r2SCAN+rVV10 predicts that the etch step (*O)SiF3 + HF(g) + NH3(g) → *OH + NH3(g) + SiF4(g) (HF breaking the last Si-O back bond, with NH3 as the proton's relay; once the site has reacted with 2 HF) on amorphous SiO₂ with 1.4 × 10¹⁴ free OH groups/cm² (initial d(Si-F) = 1.56, 1.57, 1.58 Å and d(Si-O) = 1.59 Å at the reacting Si, 1.59 Å bond broken, cell area 1.45 nm²) (remark: one patch of a glass that a learned potential made; one site of one small amorphous model; the saddle covers only a later part of the step; the surface is metastable, as it has a lower form; charges from the smooth valence density) has a q_Bader(reacting O) at the TS of -1.50 e, a q_Bader(reacting Si) at the TS of 3.29 e, a q_Bader(reacting F) at the TS of -0.83 e and a q_Bader(reacting N) at the TS of -1.28 e.